First-principles data

r²SCAN+rVV10 predicts that orthorhombic Ba3LaS4 (space group Cmmm) has a lightness (L*) of 34, an a* (CIELAB colour) of -2, a b* value of -14 and a CIE 1976 a,b chroma of 15.

r²SCAN predicts that monoclinic La2Rh2Cu (space group C2/c) has a shortest Rh–Cu bond length of 2.59 Å and a shortest La–Rh bond length of 2.86 Å.

r²SCAN+U predicts that ZnCoRhO4 (space group Imma) has a Zn 3d orbital occupancy per atom of 9.9, a centre of gravity of the occupied Zn 3d states with respect to the top of the valence band of -6.07 eV, a Co 3d orbital occupancy per atom of 7.2, a centre of gravity of the occupied Co 3d states with respect to the top of the valence band of -3.15 eV, a Rh 4d orbital occupancy per atom of 7.3 and a centre of gravity of the occupied Rh 4d states with respect to the top of the valence band of -2.35 eV.

r²SCAN gives tetragonal Ba3Zr2O7 (space group I4/mmm) a Zr-site Vzz of -1.20 ×10²¹ V/m², a Zr quadrupolar asymmetry parameter ηQ of 0.00, a size of the Zr NMR quadrupolar coupling CQ of 5.11 MHz and a maximum zirconium nuclear quadrupole resonance (NQR) frequency of 1.53 MHz.

r²SCAN+U predicts that monoclinic Ga2VMoO6 (space group C2/c) has a distance to the convex hull of 92 meV atom⁻¹ and a theoretical density of 5.14 g/cm^3.

r²SCAN predicts that monoclinic Sr2LuRuO6 (space group P2_1/c) has an electron band mass of 0.92 m_e.

r²SCAN predicts that hexagonal Zr2CoPTe (space group P6_3/mmc) has a bare plasma frequency ωpl of 2.34 eV, a Fermi velocity vF (rms) of 3.44 ×10⁵ m/s, a bulk resistivity × electron mean free path of 31.4 ×10⁻¹⁶ Ω m², a minimum plasma frequency of 0.65 eV, a maximum plasma frequency of 2.83 eV and a ρλ along the most favorable axis of 21.5 ×10⁻¹⁶ Ω m².

r²SCAN predicts that monoclinic Nb2Ni3Pt4 (space group C2/m) has a Nb 4d partial density of states at the Fermi level per eV per Nb atom of 0.67, a Ni 3d partial density of states at the Fermi level per eV per Ni atom of 0.68 and a Pt 5d partial density of states at the Fermi level per eV per Pt atom of 0.32.

r²SCAN gives monoclinic Ba3Rh2Zn4 (space group C2/m) a lightness (L*) of 79, an a* (CIELAB colour) of 0.00, a b* value of -1 and a CIE 1976 a,b chroma of 1.

r²SCAN+rVV10 predicts that tetragonal Fr5CuO2Te (space group P4/mmm) has a shortest Cu–O bond length of 1.78 Å, a shortest Fr–O bond length of 3.02 Å and a shortest Fr–Te bond length of 4.02 Å.

r²SCAN predicts that tetragonal Fe2IrPd (space group P4/mmm) has a shortest Fe–Ir bond length of 2.59 Å and a shortest Fe–Pd bond length of 2.67 Å.

r²SCAN predicts that HfNi2Si2 (space group I4/mmm) has a C11 of 276 GPa, a C12 of 123 GPa, a C13 of 156 GPa, a C33 of 301 GPa, a C44 of 103 GPa and a C66 of 92.6 GPa.